{"formula": "an O vacancy near the interface of amorphous SiO2 on β-Ga2O3(-201)", "case": "1.0 Å into the β-Ga2O3 from interface 1, total charge 0, reaction: the O vacancy + H2 → 2 H on its cations", "xc": "HISS", "remark": "one path at one site in one model; not checked against measurements", "forward barrier [eV]": 1.94, "reverse barrier [eV]": 2.35, "reaction energy (final less initial state) [eV]": -0.41}
{"formula": "dangling bond of Si3≡Si• type near the Si(001)/HfSiO4 interface", "case": "0.5 Å into the Si from interface 2, the lower (001) face of Si against HfSiO4, total charge 0, reaction: Si• + H2 → Si-H + H", "xc": "RPBE", "remark": "one path at one site in one model; the released atom ends up bonded, not free; an end point may not be fully relaxed; more than one step, with one saddle converged; the same calculation in HSE06 missed its lab check", "forward barrier [eV]": 1.11}
{"formula": "V_O near the a-HfO2/a-InGaZnO4 interface", "case": "2.0 Å into the amorphous InGaZnO4 from interface 2, total charge +1, reaction: H in the O vacancy → the vacancy + H on a nearby anion", "xc": "DFT-HSE06", "remark": "one path at one site in one model; the reactants have a lower arrangement; not checked against measurements", "forward barrier [eV]": 1.17, "reaction energy (final less initial state) [eV]": -0.46}
{"formula": "normal Ge-Ge bond near the interface between nitrided GeO2 and Ge(001)", "case": "1.1 Å into the Ge from interface 2, total charge 0, reaction: among the atoms of Ge-Ge + HF, a step that breaks Ge-Ge and F-H and forms Ge-H, Ge-H and Ge-F", "xc": "HISS", "remark": "one path at one site in one model; a more direct path may be much lower; not checked against measurements", "forward barrier [eV]": 2.05, "reverse barrier [eV]": 1.26}
{"formula": "gallium dangling bond back-bonded to three nitrogen atoms near the interface of SiO2 on polar GaN faces", "case": "0.7 Å into the GaN from interface 1, the Ga face, (0001), of GaN against SiO2, total charge 0, reaction: Ga-H → bare Ga + H on a nearby anion", "xc": "DFT-HSE06", "remark": "one path at one site in one model; not checked against measurements", "forward barrier [eV]": 1.71, "reverse barrier [eV]": 0.05, "reaction energy (final less initial state) [eV]": 1.66}
{"formula": "three-coordinated Si dangling-bond site (all three neighbours O) near the interface of SiO2 on a Si(001) substrate, interface model 2", "case": "2.6 Å into the amorphous SiO2 from interface 1, total charge +1, reaction: Si-H + H on an anion → bare Si + H2", "xc": "HISS", "remark": "one path at one site in one model; the reactants have a lower arrangement; the same calculation in HSE06 missed its lab check", "forward barrier [eV]": 1.26, "reaction energy (final less initial state) [eV]": 0.84}
{"formula": "Si4O5N2/Si(001)", "case": "Si dangling bond (backed by three Si, a model of the Pb1 centre) near the interface, 1.0 Å into the Si from interface 2, total charge 0, reaction: among the atoms of Si-F + H2O, a step that breaks Si-F and Si-O and forms Si-O and Si-F", "xc": "DFT-r2SCAN", "remark": "one path at one site in one model; a more direct path may be much lower; not checked against measurements", "forward barrier [eV]": 2.46, "reverse barrier [eV]": 1.64}
{"formula": "V_O near the a-HfO2/a-In2O3 interface", "case": "2.4 Å into the amorphous In2O3 from interface 1, total charge +2, reaction: H in the O vacancy + H on a nearby anion → the vacancy + H2", "xc": "DFT-HSE06", "remark": "one path at one site in one model; an end point may not be fully relaxed; may include a change elsewhere in the stack; the reactants have a lower arrangement; not checked against measurements", "forward barrier [eV]": 1.32, "reaction energy (final less initial state) [eV]": 1.06}
{"formula": "SiO2 on Si0.75Ge0.25(001) strained to Si", "case": "Si dangling bond (backed by two Si and one Ge, a model of the Pb1 centre) near the interface, 1.0 Å into the Si0.75Ge0.25 from interface 1, total charge -1, reaction: Si-H + H in a bond of the channel → bare Si + H2", "xc": "HISS", "remark": "one path at one site in one model; the bonds that change differ from those named; the reactants have a lower arrangement; the same calculation in HSE06 missed its lab check", "forward barrier [eV]": 1.45}
{"formula": "first-layer C_Si antisite with one dangling bond and three C nearest neighbors close to the SiO2 interface on the polar surfaces of 4H-SiC (model 4)", "case": "0.9 Å into the 4H-SiC from interface 1, the Si face, (0001), of 4H-SiC against SiO2, total charge +1, reaction: C-H + H on an anion → bare C + H2", "xc": "DFT-r2SCAN", "remark": "one path at one site in one model; the reactants have a lower arrangement; the same calculation in HSE06 missed its lab check", "forward barrier [eV]": 1.81, "reaction energy (final less initial state) [eV]": 0.82}
{"formula": "As• defect bonded to one each of Al, Ga and In near the Al2O3/In0.5Ga0.5As(001) (As-terminated) interface", "case": "1.1 Å into the In0.5Ga0.5As from interface 1, the upper As-terminated (001) face of In0.5Ga0.5As against Al2O3, total charge 0, reaction: As-H → bare As + H on a nearby anion", "xc": "DFT-r2SCAN", "remark": "one path at one site in one model; not checked against measurements", "forward barrier [eV]": 0.84}
{"formula": "V_O near the a-HfO2/a-InGa3Zn2O8 interface", "case": "0.2 Å into the amorphous HfO2 from interface 1, total charge +2, reaction: H in the O vacancy + H on a nearby anion → the vacancy + H2", "xc": "HISS", "remark": "one path at one site in one model; an end point may not be fully relaxed; the reactants have a lower arrangement; not checked against measurements", "forward barrier [eV]": 0.29}